Computed values

At the a learned potential, quasi-harmonic to first order, on a structure that the potential relaxed and DFT didn't level, magnesium boronitride in #176 shows a linear thermal expansion coefficient α_c at 300 K calculated with a machine learning interatomic potential of 6.4 ×10⁻⁶ K⁻¹.
According to PET-OMat, quasi-harmonic to first order, on a structure that the potential relaxed and DFT didn't, VCu4SCl6 in #216 has a linear thermal expansion coefficient α_c at 300 K calculated with a machine learning interatomic potential of 9.8 ×10⁻⁶ K⁻¹.